{"formula": "β-MoB2", "sg": "#166", "measured": "MoB2 (hexagonal, P6/mmm): band gap = 0 eV (metallic, no gap)", "xc": "GGA-PBEsol", "calculated bandgap [eV]": 0.00}